First-principles data

Q: What does r2SCAN give for Rh2CdPb2 (P4/mbm)?
A: The shear modulus is 34 GPa and the Young's modulus is 93 GPa.